Calculated properties

HSE06 gives Ni2Pd2CoMn (P2/m, no. 10) (uniaxial strain ε = -0.75% along [010]) a net magnetic moment μ of 1.52 μB per atom.
HSE06 predicts that GdCsS2 (R-3m, no. 166) has a net magnetic moment μ of 1.75 μB per atom.
BLYP predicts that Al3CuCo3Ir (P4mm, no. 99) has a net magnetic moment μ of 0.44 μB per atom.
LDA predicts that PtCo2IrSi4 (Pmmm, no. 47) has a net magnetic moment μ of 0.00 μB per atom.
LDA (VWN) predicts that Bi2UY (P4/mmm, no. 123) has a net magnetic moment μ of 0.67 μB per atom.
PBEsol predicts that Fe2Ge4SeTe5 (C2/m) has a net magnetic moment μ of 0.54 μB per atom.
HSEsol predicts that GaNi2BiO6 (R3, no. 146) has a net magnetic moment μ of 0.20 μB per atom.
HSE06 predicts that FrCrS2 (R-3m) has a net magnetic moment μ of 0.75 μB per atom.
LDA predicts that SrMnSb2 (P4/nmm) (-0.75% biaxial strain in the (001) plane) has a net magnetic moment μ of 0.00 μB per atom.
LDA gives MnAl (Pm-3m) a net magnetic moment μ of 0.88 μB per atom.
WC predicts that CaMn2Bi2 (P-3m1) (remark: not the ground state) has a net magnetic moment μ of 1.83 μB per atom.
PBEsol predicts that PtPdNi3 (Imm2) has a net magnetic moment μ of 0.55 μB per atom.